Formula; Case; Method; Remark; Result
hydroxylated α-cristobalite SiO2(101) (single silanols, 4.9 OH/nm²); band of the Si-O stretch of OH bonded to Hf and Si (one mode per cell) at the reacting site after the step Si-O-H* + HfCl4 → Si-O-HfCl3* + HCl (earlier: SiCl4 binds at O-H and loses Cl as HCl, then H2O replaces the grafted group's Cl with OH, releasing HCl (three times)), 1.6 nm² supercell; DFT-PBEsol; "not checked against measurements; the product may have lower forms"; infrared band strength per cell for out-of-plane polarisation 62 km/mol
Si(001)-(2×1) surface covered with adsorbed hydrogen; "band of the bend of H bonded to two Si (mixed with the bend of SiH bonded to two Si; the higher in wavenumber of 2 such; one mode per cell) at the reacting site after the step H* + H* → H2(g) (with both atoms from the first of two neighbouring top atoms that aren't dimerised (SiH-H and SiH-H); each site atom also has an outer H), 2.4 nm² supercell"; rev-vdW-DF2; "not checked against measurements; the product may have lower forms"; infrared band strength per cell for out-of-plane polarisation 0.9 km/mol
bare ruthenium (0001) substrate; band of the scissor of CH2 bonded to C and three Ru (one mode per cell) at the reacting site before the step Et* → CH2=CH2* + H* (earlier: Et is adsorbed alone), 1.0 nm² supercell; r²SCAN+rVV10; not checked against measurements; infrared band strength per cell for out-of-plane polarisation 0.0 km/mol
β-Si3N4(0001) covered with NH2 (6.0 nm⁻²) and NH (6.0 nm⁻²); "band of the Mo-N stretch of NH2 bonded to Mo (one mode per cell) at the reacting site after the step N-MoF5* + NH3 → N-MoF4(NH2)* + HF (earlier: MoF6 binds at N-H and loses F as HF; one surface proton had also moved), 1.5 nm² supercell"; DFT-PBEsol; "not checked against measurements; the product may have lower forms; rough, from few k-points"; IR intensity per cell summed over both in-plane directions 67 km/mol
hydroxylated (-111) face of monoclinic-phase HfO2 with singly coordinated OH at 2.3 nm⁻² and bridging OH at 2.3 nm⁻²; band of the Hf-Cl stretch of Cl bonded to Hf (2 modes per cell) at the reacting site after the step O-HfCl3* + H2O → O-HfCl2(OH)* + HCl (earlier: HfCl4 binds at O-H and loses Cl as HCl), 1.3 nm² supercell; rev-vdW-DF2; "not checked against measurements; the product may have lower forms; less sure, as it couples to atoms that were held"; infrared band strength per cell for out-of-plane polarisation 33 km/mol
bare amorphous InGaZnO4; band of the umbrella of CH3 bonded to Ga (one mode per cell) at the reacting site before the step AlMe2* → AlMe* + Me* (earlier: AlMe3 monomer dissociates at its bond to Me), 1.2 nm² cell; r²SCAN+rVV10; "not checked against measurements; one small patch, and a learned potential made the glass"; infrared band strength per cell for out-of-plane polarisation 1.5 km/mol
Ir(111), with a quarter layer of O in fcc hollows (2×2); "band of the bend of CH bonded to two C and Ir (mixed with the C-C stretch of CH bonded to two C and Ir; the highest in wavenumber of 6 such; one mode per cell) at the reacting site after the step RuCp2 → Ru(C5H5)* + C5H5*, 1.0 nm² cell"; r²SCAN+rVV10; "not checked against measurements; the product may have lower forms"; infrared band strength per cell for out-of-plane polarisation 0.0 km/mol